Calculated properties

[DD-RSH-CAM] MgZn3Se4 [P-43m], tin-on-zinc substitution, atomically ordered alloy: ZPL position for hole capture by a center of charge +1 = 1.72 eV, Franck–Condon shift for hole capture at charge +1 = 0.58 eV, mean phonon energy Eph for capture of a hole by the +1 charge state = 23 meV, lower bound on the HR factor for hole capture at charge +1 = 25.8, classical energy barrier for hole capture by multiphonon emission at charge +1 = 0.56 eV, vertical emission energy for radiative hole capture by the +1 state = 1.14 eV
[rev-vdW-DF2] SiHCl2 adsorbate on Si-terminated Mo3Si(110) bearing 17.7 Mo atoms nm⁻², in-plane cell area 1.35 nm² (remark: an adsorbed state may be short-lived): d(Cl_ads–Mo_surf), shortest = 2.54 Å, d(Si_ads–Mo_surf), shortest = 2.49 Å, Cl–Si bond distance in the adsorbate = 2.23 Å, Si–H bond distance in the adsorbate = 1.50 Å
[PBE0-D3(BJ)//ωB97X-D3(BJ)] product complex of the gas-phase ligand exchange Hf(N(CH3)2)4 + Si2H6 → HfH(N(CH3)2)3 + CH3N(CH3)SiH2SiH3, singlet spin state (remark: not checked against measurements): relative enthalpy at 298 K (vs. separated reactants) = -3.6 kJ mol⁻¹
[rev-vdW-DF2//r2SCAN+rVV10] ZrCl4 adsorbed on GaN(10-10), with one OH on each top Ga and one H on each top N, coverage 1.01 per nm², intact (remark: not checked against measurements): ΔE_ads (negative means binding) = -2.11 eV
[r2SCAN + one-dimensional multiphonon theory with HSE06 coupling] Si, substitutional gold complexed with substitutional gallium, spin-polarized, total moment 1 μB at charge state +1 and 2 μB at charge state 0 (remark: the spin is unsure; from an extrapolated curve; such values missed their lab check badly, and real capture can be far faster): direct MPE hole capture cross section at 300 K (initial charge 0) = 6.5e-15 cm²
[r2SCAN+rVV10//rev-vdW-DF2] ALD surface step RhCl(PF3)2* + Zn* → Rh(PF3)2* + ZnCl* on Rh(111) with 15.9 nm⁻² of preadsorbed Zn, in-plane cell area 1.57 nm² (remark: the same calculation in rev-vdW-DF2 missed its lab check on clean surfaces' barriers; it may split as it lands; the barrier may be too low, as DFT didn't follow the whole path; no saddle, as the path falls straight to the products; the slab's lower magnetic state isn't used; the top lies below the separated reactants or products): energy of the highest point on the proposed path relative to the reactants adsorbed separately = -0.16 eV
[HSE06] alpha-quartz SiO2 [P3221], Bi on Si's site, charge 0, spin 1/2, about C1 symmetry, nucleus: O with 2 Si at 1.59 to 1.60 Å, 2.54 Å from the atom with the most spin: oxygen-17 hyperfine interaction tensor eigenvalue closest to zero = -6.43 MHz, intermediate-magnitude principal value of the ¹⁷O hyperfine tensor = -6.56 MHz, largest-magnitude principal value of the ¹⁷O hyperfine tensor = -13.6 MHz, A_iso^core(¹⁷O) = 1.69 MHz
[r2SCAN] zinc-blende GaAs [F-43m], Rh on Ga's site, net spin 2 μB at charge 0 and 3 μB at charge -1 (remark: the spin is unsure; such values missed their lab check): FWHM at 0 K of the luminescence from electron capture by a centre of charge 0 = 0.11 eV
[RPBE on rescaled rev-vdW-DF2 geometries] Rh-doped Nb(110) (one substitutional dopant, site 2.2 Å below the surface) (remark: the same calculation in rev-vdW-DF2 missed its lab check on pure metals): substitutional energy of Rh at the Nb site (μ_Rh and μ_Nb from the pure solids) = -0.86 eV, segregation energy E_seg with respect to the same type of site at a depth of 4.6 Å (negative if this site is favoured) = 0.46 eV
[G0W0@ωB97X-D3(BJ)//ωB97X-D3(BJ)] gaseous LaCl3(PMe3), name: trichloro(trimethylphosphine)lanthanum (remark: not checked against measurements): EB of occupied level 7 (numbered from the HOMO, degenerate levels grouped) = 14.9 eV, EB of occupied level 8 (numbered from the HOMO, degenerate levels grouped) = 15.6 eV, EB of occupied level 9 (numbered from the HOMO, degenerate levels grouped) = 15.9 eV, EB of occupied level 10 (numbered from the HOMO, degenerate levels grouped) = 18.4 eV, EB of occupied level 11 (numbered from the HOMO, degenerate levels grouped) = 22.6 eV, EB of occupied level 12 (numbered from the HOMO, degenerate levels grouped) = 23.2 eV
[HSE06-D3(BJ)//r2SCAN+rVV10 with a ωB97M-V cluster correction] H-terminated Ge(110) (one H per surface Ge atom), etch step (*Ge)(*GeH)2Ge• + ClF3(g) → (*Ge)(*GeH)2GeF + ClF2(g) (the dangling bond taking F from ClF3), simulation cell of 1.36 nm² (remark: r2SCAN+rVV10 missed its lab check on barriers; a structure isn't fully relaxed; no saddle was found; other bonds change too; semilocal DFT tends to lower or remove radicals' barriers): ΔE_overall (maximum of later-state minus earlier-state energy, incl. desorption) = 2.46 eV
[r2SCAN] TaN [P-62m], Be on N's site, rich limits set by the pure elements or spontaneous vacancies, ignoring other compounds (remark: not checked against measurements; may not be converged with the cell's size): heat of solution of bulk beryllium at the Ta-rich limit = 2.57 eV, heat of solution of bulk beryllium at the N-rich limit = 5.27 eV